First-principles data

Calculations on BaMgCu2P2 (space group P-3m1) (-1% biaxial strain in the (11-20) plane) with PET-MAD-S 1.6 (machine-learned potential) yield a volume of 18.3 Å³ per atom.